Computed values

## CoFe4SiB2 (105) surface (I4/mcm)
r2SCAN results
surface energy: 2.4 J/m2

## CrLu3Pr3SbTe (100) surface (Pnnm)
r2SCAN results
surface energy: 0.8 J/m2

## Ga2Mg3O4 (R-3m)
r2SCAN results
net moment: 0.0 μB/atom

## V3SiC2 (P63/mmc)
r2SCAN results
net moment: 0.0 μB/atom